Computed values

compound, symmetry, system, method, remark, result
I atom loss from gaseous IrI4 to form IrI3, -, -, CCSD(T)//ωB97X-D3(BJ), not checked against measurements; a ground state's spin is unsure, bond dissociation energy (BDE) at 0 K 1.80 eV
Zn in place of one Si atom in the top plane of the Ni/Si-terminated NiSi(111) surface, -, axes b < a < c, rev-vdW-DF2, this method missed its lab check on pure metals, "E_sub (Zn replacing Si, solid Zn and Si as references) 0.18 eV; seg. energy (ref. like site at depth 4.9 Å, negative favors this site) -0.47 eV"
amorphous In-Zn oxide (In:Zn = 1:5), -, "Zn atom (bonded to 4 O; 3.92 Å from the defect) at an O vacancy (charge +2; the missing O was bonded to 4 Zn; nearest metals Zn at 1.9 Å, Zn at 2.3 Å, Zn at 2.3 Å, Zn at 2.6 Å and Zn at 3.1 Å)", HSE06 on r2SCAN geometries, "such values missed their lab check; a learned potential made the glass; the sign means little, as η is near 1", ⁶⁷Zn quadrupole coupling C_Q (eQV_zz/h) -19.7 MHz
bixbyite O3Y2, -, "fluorine on the oxygen site (FO), charge -1, atom: F with 4 Y at 2.30 to 2.40 Å and 5 O at 2.56 to 2.63 Å, part of the defect", HSE06 ΔSCF on r2SCAN geometries, "such values missed their lab check, which had only other elements", F 1s core-level binding energy shift relative to substitutional F on the O site in charge state +1 -2.00 eV
Ca2MgPt2, Immm, -, RPBE + Boltzmann transport, the same calculation in r2SCAN missed its lab check, "electrical resistivity due to phonon scattering at 373 K, current along a 10.4 μΩ·cm; phonon-limited electrical resistivity along b at 373 K 9.92 μΩ·cm; electron-phonon resistivity at 373 K along [001] 15.4 μΩ·cm; average electrical resistivity over crystal directions at 373 K, phonon scattering only 11.5 μΩ·cm"
formation of CH3COOH and Ge(OH)(GeH3)2(OGeH3) from CH3C(O)OOH and Ge(OH)(GeH3)3 in aqueous solution, -, "undissociated solutes at 1 mol L⁻¹ in pure water, no explicit solvent molecules", ωB97M-V/C-PCM//B3LYP-D4, checked against only a few measurements, Gibbs free energy change for the reaction at 25 °C -359.8 kJ mol⁻¹
HfO2 in non-crystalline form, -, "one N2 molecule, diffusion bottleneck of a single cell, in an Hf4O4 ring, centered 1.88 Å from the closest atom of the guest-free glass, closest contact d(N–O) = 2.24 Å", PBE0-D3(BJ) on r2SCAN+rVV10 geometries, "not checked against measurements; a learned potential made the glass; bonds of the glass change; for the intact gas, which may also react with the glass; a lower path may be missing", "permeation barrier (highest point on the lowest-barrier path through the glass, relative to the free gas) 4.25 eV; migration barrier from the lowest-energy site to the highest saddle point on the most favorable path through the glass 2.74 eV"
gaseous SiPhCl, -, name: chloro(phenyl)silicon, ωB97M-V//ωB97X-D3(BJ), not checked against measurements, EA_adiab 1.09 eV
gaseous [Ga(NH2)3]2, -, -, PBE0-D3(BJ), -, "electric dipole moment 0.01 D; highest occupied molecular orbital eigenvalue, ε_HOMO -6.62 eV; theoretical E_gap (HOMO-LUMO) 5.92 eV; ZPE correction to the electronic energy 412.0 kJ mol⁻¹; entropy at 298 K and standard pressure 502 J/(mol K); harmonic IR peak position of the most intense band 842 cm⁻¹"
am-In2O3, -, "O atom (neighbours In at 2.03 Å (which has 4 O), In at 2.08 Å (6 O), In at 2.09 Å (5 O); 2.72 Å from the defect) at an O vacancy holding one H (charge +1; as H on metal; the missing O was bonded to 4 In; nearest metals In at 2.0 Å, In at 2.1 Å, In at 2.4 Å, In at 2.4 Å and In at 3.7 Å)", LAK on r2SCAN geometries, such values missed their lab check; a learned potential made the glass, ¹⁷O quadrupole coupling constant (C_Q) 4.46 MHz; quadrupole asymmetry parameter η 0.54
Fe, Im-3m, "interstitial N at the 1/2⟨111⟩ edge dislocation, slip vector 1/2⟨111⟩ on (110), line sense along ⟨112⟩, one defect per 7.0 Å of dislocation length", r2SCAN on RPBE geometries, "this method missed its lab check; relaxed with another moment than this method's; functionals differ widely in iron; may be wrong, to judge by measurements", dislocation binding energy E_b (E_b > 0 means attraction) 0.46 eV
"fluorinated β-Ga2O3(010), with 11.6 F per nm²", -, "reaction Ga(NMe3)* + 3 F* → Ga vacancy + GaF3(NMe3)(g) at a top Ga atom (originally bonded to 3 F and 2 O), 1.37 nm² cell", r2SCAN+rVV10, "not checked against measurements; the surface is metastable, as it has a lower form", E_des of the etch product 4.86 eV
"octafluorocyclobutane adsorbed on hydroxylated wurtzite ZnO(10-10), with 3.0 terminal OH, 3.0 bridging OH and 3.0 H2O per nm²", -, "coverage 0.75 per nm², intact", RPBE-D3//r2SCAN+rVV10, not checked against measurements, binding energy to the surface (negative if bound) -0.29 eV
clean (110) facet of W, -, "MoOCl4 adsorbed on a full inhibitor layer of trimethoxy(propyl)silane (bound by Si(nPr)(OMe)3 → SiC5H13O2* + CH2O* + ½ H2; 2.0 per nm²), less one molecule per cell,, 1.48 nm² surface unit cell", transition-state theory on r2SCAN+rVV10, not checked against measurements; the reference layer relaxed to a lower form; with estimated vibrations, Arrhenius E_a for molecular desorption at 400 °C 6.42 eV; log10 of the pre-exponential factor for molecular desorption in s⁻¹ at 400 °C 18.0; log10 k_des (k_des in s⁻¹) for desorption of the intact molecule at 250 °C -43.9; log10 k_des (k_des in s⁻¹) for desorption of the intact molecule at 400 °C -30.1; log10 k_des (k_des in s⁻¹) for desorption of the intact molecule at 550 °C -21.4
chlorine-passivated Si(100)-2×1 surface with a single Cl on every dimer atom, -, "reacted Zr(NMe2)4 (split into C6H18ClN3Zr (with Cl from the slab, with no bond to the surface) and C2H6N (on Si)), adsorbed at a surface density of 0.85 × 10¹⁴ per cm²", r2SCAN on r2SCAN+rVV10 geometries, other products may be lower, adsorbate-induced vacuum level shift relative to the adsorbate-free surface -0.90 eV
amorphous InGaZnO4 (cooled at 3 K/ps), -, "Zn atom (bonded to 4 O at 1.96 to 2.00 Å), defect-free, quenched sample 1", r2SCAN with semicore states, such values missed their lab check; a learned potential made the glass, ⁶⁷Zn quadrupole coupling C_Q (eQV_zz/h) -17.1 MHz
reaction NiCl2(OH2)(g) + e⁻ → NiCl2⁻(g) + H2O(g), -, -, r2SCAN-D4//ωB97X-D3(BJ), not checked against measurements, "E_th (thermochemical, 0 K) -1.91 eV"
gaseous CoFCl, -, name: chlorofluorocobalt, ωB97M-V//ωB97X-D3(BJ), -, "Co 3d AO contribution to the excess-electron MO (optimized anion) 60 %; Co 4s AO contribution to the excess-electron MO (optimized anion) 37 %; r_rms (added-electron orbital, anion at its optimized geometry) 1.3 angstrom"
gas-phase dissociation CH2=CMeCOOMe → CH3C(CH2)CO + OCH3, -, parent molecule: methyl methacrylate, PBE0-D3(BJ)//ωB97X-D3(BJ), not checked against measurements, bond dissociation energy (BDE) at 0 K 4.04 eV
initially clean rutile SnO2(110) with 3.1 adsorbed HCl molecules per nm², -, "removal of one surface atom as H2O(g), surface unit cell of 1.29 nm²", rev-vdW-DF2//r2SCAN+rVV10, not checked against measurements; an upper bound; sensitive to the slab's thickness, "removal energy of the most easily removed site found, with surface species providing any ligands 3.24 eV"
reaction step from Al(CH3)3* and RuCl2(CO)3* to Al(CH3)3Cl* and RuCl(CO)3* on the Ru(0001) facet, -, -, r2SCAN+rVV10//rev-vdW-DF2, "the same calculation in rev-vdW-DF2 missed its lab check; only an estimate, as no saddle converged; further bonds break past the saddle", activation barrier with respect to the separately adsorbed reactants 0.59 eV
Rh (fcc) sigma-7 (321)[-111] symmetric tilt grain boundary with Cl solute, -, "energetically preferred site, 0.81 nm² of boundary area per solute atom", r2SCAN, -, shortest Cl-Rh distance from the solute 2.35 angstrom; QTAIM charge of the Cl solute -0.41 e; V_Vor(Cl solute) 15.4 Å3
tetragonal P42/nmc Hf0.5Zr0.5O2 with Y substituting 6.25% of the cation sites and charge-compensating vacancies on 1.56% of the O sites, -, "on a (001) polar-phase template at -2% epitaxial strain, in its own energetically favored orientation, one Hf15Zr15Y2O63 quasirandom configuration", r2SCAN+rVV10, -, effective coordination number of Y 7.8; average bond length l_av of Y 2.301 angstrom; effective coordination number of Hf 6.7; average bond length l_av of Hf 2.127 angstrom; effective coordination number of Zr 7.0; average bond length l_av of Zr 2.154 angstrom
water-induced Ge–Sn bond scission in aqueous GeH2(OH)-SnH3 (a molecular model of GeSn), -, "microsolvated by 3 additional waters, in pure water, direct adduct-free channel", r2SCAN-D4/SMD//B3LYP-D4, this method missed its lab check, "Gibbs free energy of association of the separated reactants into the reactant complex at 25 °C 12.6 kJ mol⁻¹; relative Gibbs free energy of TS1 (Ge-O bond making, Ge-Sn bond breaking, 25 °C, separated reactants = 0) 108.8 kJ mol⁻¹; intermediate free energy referenced to the free reactants (bond broken, entering group bonded to the centre, 25 °C) 96.3 kJ mol⁻¹; Gibbs free energy of the second transition state (H transfer) relative to the separated reactants at 25 °C 99.7 kJ mol⁻¹; ΔG_PC relative to isolated reactants (T = 25 °C) 26.1 kJ mol⁻¹"
4-atom ruthenium cluster on the bare (0001) face of β-Si3N4, -, "putative global minimum, unreacted with the surface", PBEsol, "the same calculation in r2SCAN+rVV10 missed its lab check; an atom lies within the surface; the surface is metastable, as it has a lower form", detachment energy of one atom to an isolated adatom -0.15 eV
InSr, Fdd2, lattice parameters ordered b > a > c, r2SCAN, -, cell length a 10.083 angstrom; b-axis length 25.962 angstrom; cell parameter along the c axis 8.419 angstrom
"Ti(NMe2)4 adsorbed on AlN(0001), with NH2 on three in four of the top Al atoms and NH3 on the rest", -, molecularly adsorbed at 1.00 per nm², r2SCAN+rVV10, the slab has an unscreened polarization field, surface deformation energy 0.01 eV; adsorbate strain energy (distortion/interaction analysis) 0.08 eV; interaction energy between the deformed adsorbate and the deformed surface -0.78 eV; nonlocal vdW term of the adsorption energy -0.57 eV
CH2NH2⁺ formation from an isolated H2NCH2CH2NH2 molecule (e⁻ + H2NCH2CH2NH2 → CH2NH2 + CH2NH2⁺ + 2e⁻), -, parent molecule: ethylenediamine, r2SCAN-D4//ωB97X-D3(BJ), -, "E_th (thermochemical, 0 K) 9.27 eV"
a 4-layer stack of WSi2N4 in AbBcBbA BcCaCcB CaAbAaC AbBcBbA stacking, -, "sites lettered from the bottom, anions in capitals", LDA, not checked against measurements; the LDA lacks long-range dispersion, binding energy per pair of adjacent layers 9.83 meV/Å²
isolated Al adatom on cubic L1_2 Al3Zr(100) with mixed Al/Zr termination, -, "ideal bulk truncation, energetically most favorable termination", PBEsol, not checked against measurements, "E_form^eff (T = 300 °C, vs. bulk crystal at exact stoichiometry) 1.06 eV"
a-SiO2 (4.1 Si-CH3/nm²), -, "C atom (in a molecule with no bond to the surface; bonded to 3 H and C) of intact adsorbed Si(nPr)(OMe)3, adsorbed at a surface density of 0.69 × 10¹⁴ per cm²", HSE06 ΔSCF on r2SCAN+rVV10 geometries, "its lab check passed, but had no case like this; one small patch, and a learned potential made the glass", "C 1s binding energy (referenced to the vacuum level of the adsorbate-free surface, calibrated to one measured line) 289.46 eV"
amorphous In-Ga-Zn oxide (In:Ga:Zn = 2:2:1), -, "O atom (bonded to 1 In, 1 Ga and 1 Zn; 3.74 Å from the defect) at interstitial H (charge -1; as a hydroxyl; nearest metals Ga at 2.3 Å, In at 2.7 Å, Ga at 2.9 Å, In at 2.9 Å and Ga at 2.9 Å)", r2SCAN, "such values missed their lab check; a learned potential made the glass; metals trap two of the electrons, and in HSE06 such forms are almost never as stable as charge +1", ¹⁷O quadrupole coupling constant (C_Q) 5.36 MHz; quadrupole asymmetry parameter η 0.22